First-principles data

1. Fe2PtCu (Pmmn): DFT-r2SCAN density of states at the Fermi level 0.50 per eV per atom